Relaxed structures from a DFT study of SiH4 adsorbed on Si-terminated CoSi2(111) precovered with 1.3 iPr-amd per nm²

They can include metastable forms and reference structures, such as a clean host or a free molecule. Learned potentials proposed many of the starting structures, and made any amorphous part.

A slab (C16Co48H38N4Si97), relaxed in rev-vdW-DF2 with the first 72 atoms held:
203
Lattice="13.1029 0 0 -6.5515 11.3475 0 0 0 32.5" pbc="T T F"
Si 4.368 0 6
Si 10.919 0 6
Si 1.092 1.891 6
Si 7.643 1.891 6
Si -2.184 3.783 6
Si 4.368 3.783 6
Si 1.092 5.674 6
Si 7.643 5.674 6
Si -2.184 7.565 6
Si 4.368 7.565 6
Si -5.46 9.456 6
Si 1.092 9.456 6
Co 2.184 0 6.772
Co 8.735 0 6.772
Co -1.092 1.891 6.772
Co 5.46 1.891 6.772
Co 2.184 3.783 6.772
Co 8.735 3.783 6.772
Co -1.092 5.674 6.772
Co 5.459 5.674 6.772
Co -4.368 7.565 6.772
Co 2.184 7.565 6.772
Co -1.092 9.456 6.772
Co 5.459 9.456 6.772
Si 0 0 7.544
Si 6.551 0 7.544
Si 3.276 1.891 7.544
Si 9.827 1.891 7.544
Si 0 3.783 7.544
Si 6.551 3.783 7.544
Si -3.276 5.674 7.544
Si 3.276 5.674 7.544
Si 0 7.565 7.544
Si 6.551 7.565 7.544
Si -3.276 9.456 7.544
Si 3.276 9.456 7.544
Si 2.184 0 9.088
Si 8.735 0 9.088
Si -1.092 1.891 9.088
Si 5.46 1.891 9.088
Si 2.184 3.783 9.088
Si 8.735 3.783 9.088
Si -1.092 5.674 9.088
Si 5.459 5.674 9.088
Si -4.368 7.565 9.088
Si 2.184 7.565 9.088
Si -1.092 9.456 9.088
Si 5.459 9.456 9.088
Co 0 0 9.861
Co 6.551 0 9.861
Co 3.276 1.891 9.861
Co 9.827 1.891 9.861
Co 0 3.783 9.861
Co 6.551 3.783 9.861
Co -3.276 5.674 9.861
Co 3.276 5.674 9.861
Co 0 7.565 9.861
Co 6.551 7.565 9.861
Co -3.276 9.456 9.861
Co 3.276 9.456 9.861
Si 4.368 0 10.633
Si 10.919 0 10.633
Si 1.092 1.891 10.633
Si 7.643 1.891 10.633
Si -2.184 3.783 10.633
Si 4.368 3.783 10.633
Si 1.092 5.674 10.633
Si 7.643 5.674 10.633
Si -2.184 7.565 10.633
Si 4.368 7.565 10.633
Si -5.46 9.456 10.633
Si 1.092 9.456 10.633
Si 3.274 1.9 12.181
Si 9.824 1.885 12.176
Si 0.006 3.778 12.183
Si 6.538 3.803 12.188
Si 3.27 5.67 12.181
Si 9.82 5.676 12.183
Si -0.008 7.551 12.191
Si 6.561 7.567 12.181
Si -3.275 9.449 12.181
Si 3.271 9.451 12.181
Si -6.526 11.345 12.188
Si -0.002 11.34 12.181
Co 4.359 -0.001 12.923
Co 7.638 1.894 12.921
Co 10.915 3.776 12.91
Co 4.372 7.556 12.923
Co 1.086 9.446 12.931
Co 4.373 11.343 12.92
Co 1.108 1.906 12.959
Co 4.348 3.798 12.976
Co 1.097 5.659 12.954
Co 7.649 5.694 12.96
Co -2.199 7.561 12.954
Co -5.436 9.446 12.976
Si 2.194 0.012 13.735
Si -1.086 1.885 13.687
Si 5.455 1.898 13.672
Si 8.727 3.784 13.689
Si -1.097 5.663 13.696
Si 5.466 5.688 13.735
Si 2.185 7.556 13.71
Si -1.099 9.453 13.71
Si 5.469 9.455 13.672
Si 2.18 11.34 13.698
Si 2.181 3.783 13.8
Si -4.365 7.562 13.8
Si 4.389 0.019 15.218
Si 7.642 1.866 15.224
Si 10.897 3.743 15.192
Si 4.375 7.592 15.218
Si 1.086 9.445 15.24
Si 4.348 11.333 15.224
Si 1.107 1.902 15.278
Si 4.34 3.801 15.293
Si 1.098 5.671 15.26
Si 7.647 5.692 15.278
Si -2.188 7.568 15.26
Si -5.428 9.44 15.293
Co 5.463 1.893 15.945
Co 5.46 9.459 15.945
Co 11.992 1.861 15.985
Co 8.721 3.75 15.988
Co -1.099 5.659 15.987
Co 2.192 7.543 16.025
Co -1.114 9.451 16.024
Co 2.175 11.331 16.01
Co 2.211 0.011 16.053
Co 5.457 5.702 16.054
Co 2.149 3.789 16.196
Co -4.343 7.537 16.196
Si 0.005 0.003 16.635
Si -0.113 3.746 16.607
Si 6.553 3.788 16.635
Si 9.854 5.558 16.607
Si 0.001 7.565 16.649
Si 9.818 1.873 16.686
Si 3.275 9.449 16.655
Si -0.005 11.343 16.654
Si 3.293 1.891 16.761
Si 3.335 5.739 16.752
Si 6.545 7.579 16.762
Si -3.247 9.54 16.751
N 2.681 4.551 18.071
N -3.947 8.379 18.071
H 0.834 5.47 18.26
H -2.225 7.244 18.257
N 3.746 2.499 18.518
N 6.846 8.277 18.518
H 4.323 0.566 18.819
C 3.621 3.773 18.803
H 4.883 7.813 18.82
C 8.012 8.804 18.804
H 6.451 2.031 18.94
H 5.088 10.387 18.944
C 1.586 5.102 18.979
C -2.92 7.708 18.977
H 0.705 3.113 19.199
H 10.88 3.598 19.212
H 8.91 5.945 19.197
H 2.532 7.051 19.277
H -1.71 9.507 19.277
C 4.383 1.492 19.422
C 5.656 8.326 19.423
H 5.523 4.215 19.656
H 4.359 5.543 19.721
H -3.924 10.325 19.723
H -5.656 10.672 19.657
C 5.856 1.682 19.796
C 0.957 3.991 19.815
C 4.467 4.464 19.829
C -3.563 6.606 19.812
C -2.068 8.637 19.849
C 5.084 9.697 19.799
C -4.914 9.881 19.83
C 1.963 6.304 19.851
H 6.259 0.702 20.095
H 10.394 1.358 20.098
H 4.034 9.555 20.098
Si 10.139 2.821 20.242
H 8.675 3.094 20.151
H 1.026 6.792 20.166
H -1.175 8.072 20.161
H 0.027 4.363 20.269
H -2.771 5.993 20.269
H 2.455 1.188 20.404
H 6.357 6.503 20.402
H 5.995 2.369 20.642
H 1.625 3.671 20.63
H 8.926 7.021 20.628
H 5.61 10.16 20.646
C 3.513 1.316 20.669
C 5.939 7.482 20.669
H 2.51 6.026 20.763
H -2.582 8.969 20.763
H 4.21 4.181 20.863
H -5.032 9.516 20.864
H 3.85 0.428 21.226
H 5.002 7.33 21.226
H 3.6 2.179 21.346
H 6.643 7.988 21.347
H 10.608 3.25 21.6

A slab (C16Co48H38N4Si97), relaxed in rev-vdW-DF2 with the first 72 atoms held:
203
Lattice="13.1029 0 0 -6.5515 11.3475 0 0 0 32.5" pbc="T T F"
Si 4.368 0 6
Si 10.919 0 6
Si 1.092 1.891 6
Si 7.643 1.891 6
Si -2.184 3.783 6
Si 4.368 3.783 6
Si 1.092 5.674 6
Si 7.643 5.674 6
Si -2.184 7.565 6
Si 4.368 7.565 6
Si -5.46 9.456 6
Si 1.092 9.456 6
Co 2.184 0 6.772
Co 8.735 0 6.772
Co -1.092 1.891 6.772
Co 5.46 1.891 6.772
Co 2.184 3.783 6.772
Co 8.735 3.783 6.772
Co -1.092 5.674 6.772
Co 5.459 5.674 6.772
Co -4.368 7.565 6.772
Co 2.184 7.565 6.772
Co -1.092 9.456 6.772
Co 5.459 9.456 6.772
Si 0 0 7.544
Si 6.551 0 7.544
Si 3.276 1.891 7.544
Si 9.827 1.891 7.544
Si 0 3.783 7.544
Si 6.551 3.783 7.544
Si -3.276 5.674 7.544
Si 3.276 5.674 7.544
Si 0 7.565 7.544
Si 6.551 7.565 7.544
Si -3.276 9.456 7.544
Si 3.276 9.456 7.544
Si 2.184 0 9.088
Si 8.735 0 9.088
Si -1.092 1.891 9.088
Si 5.46 1.891 9.088
Si 2.184 3.783 9.088
Si 8.735 3.783 9.088
Si -1.092 5.674 9.088
Si 5.459 5.674 9.088
Si -4.368 7.565 9.088
Si 2.184 7.565 9.088
Si -1.092 9.456 9.088
Si 5.459 9.456 9.088
Co 0 0 9.861
Co 6.551 0 9.861
Co 3.276 1.891 9.861
Co 9.827 1.891 9.861
Co 0 3.783 9.861
Co 6.551 3.783 9.861
Co -3.276 5.674 9.861
Co 3.276 5.674 9.861
Co 0 7.565 9.861
Co 6.551 7.565 9.861
Co -3.276 9.456 9.861
Co 3.276 9.456 9.861
Si 4.368 0 10.633
Si 10.919 0 10.633
Si 1.092 1.891 10.633
Si 7.643 1.891 10.633
Si -2.184 3.783 10.633
Si 4.368 3.783 10.633
Si 1.092 5.674 10.633
Si 7.643 5.674 10.633
Si -2.184 7.565 10.633
Si 4.368 7.565 10.633
Si -5.46 9.456 10.633
Si 1.092 9.456 10.633
Si 13.099 0.004 12.17
Si 3.242 1.886 12.185
Si 9.829 1.897 12.176
Si 0.013 3.808 12.184
Si 6.546 3.779 12.176
Si 9.838 5.648 12.185
Si 3.272 5.678 12.17
Si 0.002 7.571 12.176
Si 6.519 7.56 12.185
Si -3.281 9.453 12.176
Si 3.289 9.483 12.185
Si 0.011 11.323 12.185
Co 7.641 1.886 12.917
Co 4.356 3.778 12.924
Co 7.644 5.671 12.919
Co -2.187 7.559 12.917
Co 7.632 9.452 12.925
Co -2.184 11.345 12.919
Co 10.935 0.042 12.972
Co 1.048 1.897 12.977
Co -2.159 3.754 12.972
Co 1.107 5.715 12.97
Co 4.325 7.572 12.975
Co 1.117 9.428 12.97
Si 8.738 0.004 13.697
Si 5.452 1.884 13.688
Si 2.182 3.792 13.675
Si 8.733 3.776 13.694
Si -1.089 5.678 13.697
Si 5.451 5.668 13.673
Si 8.728 7.558 13.689
Si -1.094 9.45 13.694
Si 5.458 9.465 13.676
Si -4.376 11.342 13.675
Si -1.088 1.897 13.839
Si 2.188 7.571 13.837
Si 7.611 1.885 15.207
Si 4.376 3.756 15.239
Si 7.647 5.659 15.224
Si -2.216 7.559 15.207
Si 7.652 9.43 15.239
Si -2.181 11.333 15.224
Si 10.963 0.049 15.286
Si 1.053 1.858 15.306
Si 10.923 3.757 15.283
Si 1.134 5.722 15.283
Si 4.332 7.533 15.303
Si 1.096 9.431 15.28
Co 2.186 3.763 15.946
Co 5.462 5.649 15.949
Co 5.463 9.438 15.949
Co 5.457 1.87 15.997
Co 8.736 3.772 15.995
Co -1.095 5.662 15.991
Co 8.733 7.543 15.999
Co -1.091 9.447 15.995
Co -4.367 11.323 15.952
Co 2.181 11.336 15.991
Co 12.002 1.891 16.406
Co 2.176 7.564 16.393
Si 3.276 1.861 16.636
Si 9.706 1.873 16.629
Si 0.071 3.858 16.598
Si -0.121 7.547 16.628
Si 6.552 7.535 16.636
Si 3.347 9.531 16.594
Si 6.543 0.005 16.678
Si 6.56 3.765 16.659
Si 3.304 5.603 16.745
Si 9.818 5.679 16.678
Si -3.266 9.439 16.657
Si 6.578 11.276 16.755
H 10.951 3.717 18.233
H 1.131 9.391 18.22
H 4.361 3.906 18.366
N 2.188 7.652 18.436
H -5.45 9.588 18.37
N -1.088 1.98 18.451
N 3.326 5.65 18.555
N -6.497 11.325 18.567
C -1.791 3.134 19.095
C 1.49 8.806 19.08
C -0.493 1.047 19.188
C 3.988 4.499 19.221
C 2.774 6.716 19.175
C -5.815 10.182 19.229
H 9.483 1.958 19.331
H 2.158 3.341 19.287
H 0.012 4.35 19.308
H 5.494 8.971 19.329
H 3.337 9.95 19.313
H -0.277 7.551 19.387
H -3.96 11.291 19.441
H 5.837 5.608 19.477
H -0.496 9.255 19.811
C 10.039 2.745 19.863
C 3.007 3.571 19.948
H 9.379 3.626 19.919
C -0.902 4.111 19.875
C 0.217 8.418 19.853
C 2.395 9.772 19.857
H 1.886 10.745 19.933
H 5.126 0.357 20.014
C 5.238 4.866 20.028
H -1.458 5.055 19.998
C 6.339 9.242 19.98
C -4.554 10.561 20.012
H -3.935 9.659 20.145
H 3.517 2.624 20.183
H 5.86 3.966 20.151
H 6.882 8.317 20.232
H 7.113 1.667 20.552
C -0.345 1.167 20.684
C 2.905 6.832 20.672
H 0.604 1.676 20.914
H 10.22 2.399 20.892
H -0.611 3.755 20.872
H 2.62 3.983 20.892
H 3.849 7.344 20.915
H 0.393 8.186 20.914
H 2.637 9.435 20.875
H 5.943 9.662 20.917
H 5.015 5.256 21.03
H -4.763 10.972 21.01
Si 5.973 0.892 21.119
H 11.949 1.741 21.132
H 2.928 5.849 21.145
H 2.087 7.401 21.112
H 12.782 0.184 21.159
H -0.053 11.114 21.945
H 5.156 1.784 21.993

A slab (C16Co48H38N4Si97), relaxed in rev-vdW-DF2 with the first 72 atoms held:
203
Lattice="13.1029 0 0 -6.5515 11.3475 0 0 0 32.5" pbc="T T F"
Si 4.368 0 6
Si 10.919 0 6
Si 1.092 1.891 6
Si 7.643 1.891 6
Si -2.184 3.783 6
Si 4.368 3.783 6
Si 1.092 5.674 6
Si 7.643 5.674 6
Si -2.184 7.565 6
Si 4.368 7.565 6
Si -5.46 9.456 6
Si 1.092 9.456 6
Co 2.184 0 6.772
Co 8.735 0 6.772
Co -1.092 1.891 6.772
Co 5.46 1.891 6.772
Co 2.184 3.783 6.772
Co 8.735 3.783 6.772
Co -1.092 5.674 6.772
Co 5.459 5.674 6.772
Co -4.368 7.565 6.772
Co 2.184 7.565 6.772
Co -1.092 9.456 6.772
Co 5.459 9.456 6.772
Si 0 0 7.544
Si 6.551 0 7.544
Si 3.276 1.891 7.544
Si 9.827 1.891 7.544
Si 0 3.783 7.544
Si 6.551 3.783 7.544
Si -3.276 5.674 7.544
Si 3.276 5.674 7.544
Si 0 7.565 7.544
Si 6.551 7.565 7.544
Si -3.276 9.456 7.544
Si 3.276 9.456 7.544
Si 2.184 0 9.088
Si 8.735 0 9.088
Si -1.092 1.891 9.088
Si 5.46 1.891 9.088
Si 2.184 3.783 9.088
Si 8.735 3.783 9.088
Si -1.092 5.674 9.088
Si 5.459 5.674 9.088
Si -4.368 7.565 9.088
Si 2.184 7.565 9.088
Si -1.092 9.456 9.088
Si 5.459 9.456 9.088
Co 0 0 9.861
Co 6.551 0 9.861
Co 3.276 1.891 9.861
Co 9.827 1.891 9.861
Co 0 3.783 9.861
Co 6.551 3.783 9.861
Co -3.276 5.674 9.861
Co 3.276 5.674 9.861
Co 0 7.565 9.861
Co 6.551 7.565 9.861
Co -3.276 9.456 9.861
Co 3.276 9.456 9.861
Si 4.368 0 10.633
Si 10.919 0 10.633
Si 1.092 1.891 10.633
Si 7.643 1.891 10.633
Si -2.184 3.783 10.633
Si 4.368 3.783 10.633
Si 1.092 5.674 10.633
Si 7.643 5.674 10.633
Si -2.184 7.565 10.633
Si 4.368 7.565 10.633
Si -5.46 9.456 10.633
Si 1.092 9.456 10.633
Si 6.546 0.018 12.189
Si 3.273 1.883 12.183
Si 9.827 1.894 12.185
Si -0.007 3.764 12.191
Si 6.563 3.784 12.178
Si 3.266 5.671 12.179
Si 9.83 5.665 12.182
Si -0.003 7.565 12.181
Si 6.576 7.562 12.189
Si -3.273 9.463 12.181
Si 3.268 9.455 12.18
Si -6.539 11.341 12.178
Co 4.373 3.779 12.917
Co 1.077 5.669 12.93
Co -2.188 7.566 12.924
Co 4.368 7.563 12.92
Co 1.08 9.461 12.93
Co 4.373 11.345 12.917
Co 4.361 0.008 12.958
Co 1.101 1.873 12.954
Co 7.654 1.909 12.958
Co 10.91 3.775 12.956
Co 7.667 5.659 12.974
Co -5.436 9.467 12.97
Si 5.467 1.904 13.718
Si 12.015 1.877 13.713
Si 2.178 3.783 13.69
Si -1.106 5.668 13.718
Si 5.468 5.674 13.664
Si -4.359 7.565 13.728
Si 2.173 7.563 13.7
Si -1.103 9.461 13.72
Si 5.469 9.451 13.667
Si 2.18 11.346 13.693
Si 2.192 0.004 13.791
Si 8.745 3.777 13.796
Si 4.351 3.806 15.21
Si 1.048 5.687 15.24
Si -2.164 7.56 15.209
Si 4.331 7.563 15.222
Si 1.051 9.438 15.242
Si 4.354 11.316 15.209
Si 4.375 0.008 15.266
Si 1.101 1.876 15.269
Si 7.652 1.897 15.271
Si 10.925 3.767 15.264
Si 7.663 5.644 15.29
Si -5.44 9.476 15.285
Co 5.436 5.674 15.937
Co 5.44 9.447 15.944
Co 5.471 1.923 16.025
Co 12.021 1.853 16.018
Co 2.156 3.808 15.988
Co -1.139 5.66 16.038
Co 2.148 7.561 16.01
Co 8.737 7.56 16.048
Co -1.133 9.458 16.038
Co 2.156 11.313 15.991
Co 2.211 0.029 16.176
Co 8.767 3.743 16.188
Si 9.861 1.767 16.601
Si 3.307 2.007 16.606
Si 3.262 5.686 16.649
Si 6.528 7.557 16.604
Si 3.264 9.438 16.65
Si 6.544 0.002 16.687
Si -0.005 3.772 16.676
Si 6.545 3.798 16.714
Si -0.034 7.56 16.702
Si 6.541 11.335 16.715
Si -3.277 5.746 16.77
Si -3.267 9.378 16.755
N 9.132 4.538 18.095
N -3.98 10.553 18.069
H 4.305 0.325 18.246
H 10.895 3.467 18.21
N 6.819 4.372 18.494
N 6.815 10.728 18.486
H 4.857 3.845 18.693
H 4.85 11.244 18.723
C -5.135 10.197 18.811
C 7.984 4.849 18.86
C 10.209 3.892 18.961
C -2.947 11.222 18.97
H 5.098 6.409 19.079
H 5.012 8.707 19.068
H 2.327 1.642 19.163
H 8.989 2.086 19.159
H -1.785 5.752 19.28
H -1.795 9.395 19.303
H 1.266 9.436 19.32
C 5.604 4.307 19.365
C 5.614 10.78 19.375
C 2.963 0.993 19.786
C 9.629 2.738 19.776
C -2.034 4.826 19.82
C 4.998 5.629 19.846
H 7.324 8.436 19.798
H -4.025 8.691 19.839
H 9.005 6.391 19.911
C -4.993 9.191 19.912
C 5.024 9.458 19.869
C -2.103 10.297 19.852
H -1.077 4.313 20.015
H 3.921 5.471 20.007
H -0.119 7.525 20.002
H 6.193 2.354 20.131
C 8.159 5.716 20.071
H 2.31 7.348 20.076
H -1.179 10.84 20.116
H -0.328 1.378 20.151
H 3.755 1.614 20.226
H 10.454 2.13 20.166
Si 1.151 8.269 20.24
H 3.978 9.649 20.156
H 7.261 6.31 20.252
C 12.449 0.397 20.528
C 5.864 3.332 20.514
H 2.355 0.596 20.614
H 9.041 3.088 20.638
H -2.481 5.071 20.794
H 5.421 5.98 20.798
H 5.54 9.056 20.753
H -2.598 10.015 20.792
H -5.091 9.636 20.917
H 8.362 5.126 20.979
H 11.533 0.529 21.123
H 4.937 3.195 21.089
H 0.121 0.006 21.204
H 6.627 3.713 21.208
H 1.142 8.767 21.654

A slab (C16Co48H38N4Si97), relaxed in rev-vdW-DF2 with the first 72 atoms held:
203
Lattice="13.1029 0 0 -6.5515 11.3475 0 0 0 32.5" pbc="T T F"
Si 4.368 0 6
Si 10.919 0 6
Si 1.092 1.891 6
Si 7.643 1.891 6
Si -2.184 3.783 6
Si 4.368 3.783 6
Si 1.092 5.674 6
Si 7.643 5.674 6
Si -2.184 7.565 6
Si 4.368 7.565 6
Si -5.46 9.456 6
Si 1.092 9.456 6
Co 2.184 0 6.772
Co 8.735 0 6.772
Co -1.092 1.891 6.772
Co 5.46 1.891 6.772
Co 2.184 3.783 6.772
Co 8.735 3.783 6.772
Co -1.092 5.674 6.772
Co 5.459 5.674 6.772
Co -4.368 7.565 6.772
Co 2.184 7.565 6.772
Co -1.092 9.456 6.772
Co 5.459 9.456 6.772
Si 0 0 7.544
Si 6.551 0 7.544
Si 3.276 1.891 7.544
Si 9.827 1.891 7.544
Si 0 3.783 7.544
Si 6.551 3.783 7.544
Si -3.276 5.674 7.544
Si 3.276 5.674 7.544
Si 0 7.565 7.544
Si 6.551 7.565 7.544
Si -3.276 9.456 7.544
Si 3.276 9.456 7.544
Si 2.184 0 9.088
Si 8.735 0 9.088
Si -1.092 1.891 9.088
Si 5.46 1.891 9.088
Si 2.184 3.783 9.088
Si 8.735 3.783 9.088
Si -1.092 5.674 9.088
Si 5.459 5.674 9.088
Si -4.368 7.565 9.088
Si 2.184 7.565 9.088
Si -1.092 9.456 9.088
Si 5.459 9.456 9.088
Co 0 0 9.861
Co 6.551 0 9.861
Co 3.276 1.891 9.861
Co 9.827 1.891 9.861
Co 0 3.783 9.861
Co 6.551 3.783 9.861
Co -3.276 5.674 9.861
Co 3.276 5.674 9.861
Co 0 7.565 9.861
Co 6.551 7.565 9.861
Co -3.276 9.456 9.861
Co 3.276 9.456 9.861
Si 4.368 0 10.633
Si 10.919 0 10.633
Si 1.092 1.891 10.633
Si 7.643 1.891 10.633
Si -2.184 3.783 10.633
Si 4.368 3.783 10.633
Si 1.092 5.674 10.633
Si 7.643 5.674 10.633
Si -2.184 7.565 10.633
Si 4.368 7.565 10.633
Si -5.46 9.456 10.633
Si 1.092 9.456 10.633
Si 13.098 0.004 12.17
Si 3.241 1.886 12.185
Si 9.828 1.897 12.176
Si 0.013 3.809 12.184
Si 6.545 3.779 12.176
Si 9.837 5.649 12.185
Si 3.271 5.678 12.17
Si 0.001 7.571 12.176
Si 6.517 7.56 12.186
Si -3.282 9.453 12.176
Si 3.289 9.483 12.185
Si 0.01 11.322 12.185
Co 7.639 1.886 12.917
Co 4.355 3.779 12.924
Co 7.642 5.671 12.919
Co -2.188 7.559 12.916
Co 7.631 9.452 12.924
Co -2.185 11.345 12.919
Co 10.934 0.042 12.972
Co 1.047 1.898 12.976
Co -2.16 3.754 12.972
Co 1.107 5.716 12.971
Co 4.323 7.572 12.977
Co 1.116 9.428 12.972
Si 8.737 0.004 13.698
Si 5.451 1.884 13.688
Si 2.181 3.792 13.674
Si 8.732 3.776 13.694
Si -1.091 5.678 13.697
Si 5.45 5.668 13.674
Si 8.726 7.558 13.688
Si -1.095 9.45 13.693
Si 5.457 9.466 13.677
Si -4.378 11.342 13.674
Si -1.09 1.897 13.839
Si 2.186 7.571 13.839
Si 7.609 1.885 15.207
Si 4.374 3.756 15.239
Si 7.644 5.66 15.224
Si -2.219 7.558 15.207
Si 7.649 9.429 15.239
Si -2.183 11.333 15.223
Si 10.96 0.049 15.286
Si 1.05 1.858 15.305
Si 10.921 3.757 15.282
Si 1.133 5.723 15.285
Si 4.327 7.533 15.306
Si 1.095 9.431 15.283
Co 2.184 3.764 15.946
Co 5.46 9.438 15.95
Co -4.37 11.322 15.95
Co 5.455 1.87 15.998
Co 8.734 3.773 15.994
Co 5.458 5.649 15.951
Co -1.097 5.663 15.99
Co 8.73 7.543 15.998
Co -1.093 9.447 15.994
Co 2.179 11.336 15.991
Co 12 1.891 16.405
Co 2.173 7.565 16.405
Si 3.274 1.861 16.631
Si 9.704 1.874 16.63
Si 0.068 3.858 16.597
Si -0.123 7.547 16.628
Si 6.55 7.535 16.636
Si 3.344 9.532 16.6
Si 6.54 0.005 16.678
Si 6.558 3.766 16.657
Si 3.3 5.603 16.75
Si 9.816 5.679 16.678
Si -3.269 9.44 16.656
Si 6.577 11.276 16.754
H -2.147 3.722 18.234
H 1.125 9.39 18.236
H 4.364 3.904 18.362
H -5.454 9.587 18.37
N -1.093 1.978 18.451
N 2.178 7.646 18.451
N 3.321 5.644 18.561
N -6.501 11.324 18.566
C -1.788 3.136 19.095
C 1.481 8.803 19.096
C -0.501 1.044 19.187
H 2.197 3.265 19.246
C 3.984 4.489 19.22
C 2.768 6.708 19.186
C -5.823 10.179 19.229
H 9.477 1.975 19.339
H 0.033 4.327 19.311
H -0.355 7.639 19.335
H 5.48 8.975 19.316
H 3.302 9.992 19.317
H 5.843 5.58 19.498
H -3.966 11.284 19.462
C 10.041 2.76 19.868
C 3.005 3.554 19.935
H 9.39 3.646 19.924
C -0.888 4.106 19.874
C 0.206 8.425 19.866
H -0.447 9.31 19.918
C 2.381 9.77 19.879
C 5.23 4.844 20.04
H -1.43 5.059 19.989
C 6.324 9.239 19.971
C -4.568 10.553 20.024
H 1.839 10.723 19.996
H 3.539 2.639 20.238
H 5.837 3.934 20.167
H 6.862 8.311 20.221
H -3.953 9.648 20.158
C -0.355 1.161 20.683
C 2.907 6.819 20.683
H 2.553 3.997 20.835
H 0.601 1.655 20.914
H 10.225 2.414 20.896
H -0.609 3.751 20.875
H 3.862 7.314 20.922
H 0.386 8.08 20.894
H 2.658 9.411 20.879
H 5.926 9.656 20.908
H 5.001 5.234 21.041
H -4.785 10.958 21.022
H 11.947 1.746 21.13
H 2.103 7.401 21.129
H 12.758 0.178 21.158
H 2.916 5.834 21.156
H 2.578 1.638 22.925
H 1.059 3.53 23.095
H 3.426 3.831 23.561
Si 2.276 2.89 23.674
H 2.031 2.57 25.107
